1. a C dangling bond (backed by three C, a C on a Si site of the top layer) with added O near the interface of SiO2 on the polar faces of 4H-SiC (model 4), 1.1 Å into the 4H-SiC from interface 1, the Si face, (0001), of 4H-SiC against SiO2: HISS (remark: one site in one model; shallow levels aren't counted; a lower structure may be missing; the passivant also bonds to other atoms; the defect moves or rebonds away from this site; its depth differs with its charge) favoured charge state with the Fermi energy at the 4H-SiC VBM 1 e, stable defect charge in the n-type limit (E_F = E_CBM) of 4H-SiC -1 e